DFT results

| crystal | space group | system | method | result |
|---|---|---|---|---|
| NaY7Ag2Si6As4 | R3m | (20-25) surface | r2SCAN | surface energy 0.92 J/m2 |
| Pd₃CaS₄ | Pm3̄n | - | r2SCAN | volume 18.5 Å³/atom |
| Al₃In₄LiAs₆Te₂ | P4̄ | neutral Te vacancy | r2SCAN+rVV10 | change of the net moment by a vacancy 0.00 μB |
| Nb₄TbS₈ | P6₃/mmc | - | r2SCAN | volume 20.8 Å³/atom |
| V₂Tl₃RbO₇ | P3̄m1 | - | r2SCAN | magnetic moment 0.00 μB/atom |
| MgOHBr(101̄0) surface | P3m1 | - | r2SCAN | surface energy 0.16 J/m2 |
| AlCsTeS | Cc | - | r2SCAN+rVV10 | volume 35.6 Å³/atom |
| Sc7VO12 | C2/c | (110) surface | r2SCAN | surface energy 1.42 J/m2 |
| WAl₂O₆(202̄1) surface | P3̄1m | - | r2SCAN | surface energy 1.67 J/m2 |
| HfTe8 | P-31m | - | r2SCAN+rVV10 | magnetic moment 0.00 μB/atom |
| NiSrTeO₆ | P312 | - | DD-RSH-CAM with spin-orbit coupling | calculated excess of the least direct gap over the band gap by DD-RSH-CAM 0.12 eV |
| Zr₃ScC₃Br₂ | P2/m | - | r2SCAN | density 5.56 g/cm³; energy above competing phases 2 meV/atom; cohesive energy 6.46 eV/atom; states at Fermi level 0.11 per eV per atom |
| AlPt₃(111) surface | Pm3̄m | - | r2SCAN | work function 5.09 eV |
| Sn₄In₇Zn₄MoSb₁₅Cl | P1 | - | r2SCAN+rVV10 | largest atomic moment 1.97 μB; magnetisation 0.00 T; lead of parallel spins over the best other order -1.6 meV per magnetic atom |
| TaTiN₂ | P6̄m2 | - | r2SCAN | magnetic moment 0.23 μB/atom |
| C14 Al₂Hf(112̄2) surface | - | - | r2SCAN | work function 4.12 eV |
| CuGeSi₃As₃ | Pmn2₁ | neutral Cu vacancy, Cu-rich chemical potentials | r2SCAN | formation energy 0.88 eV |
| W₃V₂O₁₄ | P2₁/m | - | DD-r2SCANH with spin-orbit coupling | excess of the least direct gap over the band gap by DD-r2SCANH 0.00 eV |
| B₁₄As₃P₁₁(501̄) surface | C2 | - | r2SCAN+rVV10 | surface energy 2.18 J/m2 |
| IrMnLiSb | F4̄3m | - | r2SCAN | largest atomic moment 3.93 μB; magnetisation 0.76 T; size of the spin polarisation at Fermi level 95 %; lead of parallel spins over the best other order 32 meV per magnetic atom |
| Bi₅Sc₉O₅ | C2/m | - | r2SCAN+rVV10 | bulk modulus 87 GPa |
| SrTeSe₃ | Pnma | - | r2SCAN+rVV10 | formation energy -0.97 eV/atom |
| Hf₁₃Zn₁₄CuO₄₂ | P1 | - | HSE06 | volume 11.5 Å³/atom |
| GaAgLu₂(211) surface | Fm3̄m | - | r2SCAN | surface energy 1.35 J/m2 |